Simulation summary

We ran DFT-HSE06 on SrLaPrCo2ThO8 (Pma2) (remark: 4f moments left out) and found that its total magnetic moment per atom is 0.00 μB/atom.
When defect chalcopyrite HgAl2S4 is calculated with r²SCAN+rVV10, the total magnetic moment per atom is 0.00 μB/atom.
When the H2TeO4 (100) surface (P21/c) is calculated with r²SCAN+D4, the specific surface energy is 0.17 J/m2.
When Ti4TaC2N3 (Immm) is calculated with DFT-r2SCAN, the enthalpy of formation is -1.51 eV atom⁻¹.
We ran DFT-r2SCAN on the NaSr2Y3Ag3Te9 (001) surface (Pnma) and found that its vacuum work function is 3.88 eV.
When Zn3Al5Re4O11N5 (R3m) is calculated with DD-r²SCANH with spin-orbit coupling, the bandgap difference (lowest direct − fundamental, DD-r2SCANH) is 0.04 eV.
When Y6Ge4SiTe (P21/m) is calculated with DFT-r2SCAN, the modulus of rigidity (G) is 50 GPa and the Young modulus is 123 GPa.
We ran RPA, on RPBE's structures on the Pd3S (001) surface (Cmcm) and found that its E_ads^RPA(OH) is -0.03 eV.